formula	space group	theory	remark	result
Mg3ZnGe2O8	P-3m1	rigid-ion Morse (force field)	-	minimum optical phonon frequency ω_min at the Γ point (imaginary modes negative) 28.30 cm^-1
CaLaCoCu intermetallic	#38	MACE-MPA-0 (machine-learned potential)	-	minimum optical phonon frequency ω_min at the Γ point (imaginary modes negative) 52.68 cm^-1
Mg2Pt3Zn3 intermetallic	#38	DFT (PBEsol)	-	minimum optical phonon frequency ω_min at the Γ point (imaginary modes negative) 68.24 cm^-1; electron-phonon interaction constant lambda 0.200; average distance an electron travels between collisions at 300 K 23.43 nm
TiIrCu	I4mm	DFT (PBEsol)	-	minimum optical phonon frequency ω_min at the Γ point (imaginary modes negative) 166.9 cm^-1
Ga4NPAs2	#6	GFN1-xTB (tight binding)	-	minimum optical phonon frequency ω_min at the Γ point (imaginary modes negative) 52.22 cm^-1
europium iridium boride EuIr3B2	#191	PET-OMat-S (machine-learned potential)	-	minimum optical phonon frequency ω_min at the Γ point (imaginary modes negative) 91.15 cm^-1
Sc2GeS4	#166	PET-OMat-S+D3(BJ) (machine-learned potential)	-	minimum optical phonon frequency ω_min at the Γ point (imaginary modes negative) 24.79 cm^-1
FeNi4	I4/m	hybrid DFT (HSE06)	doubtful	minimum optical phonon frequency ω_min at the Γ point (imaginary modes negative) -437.7 cm^-1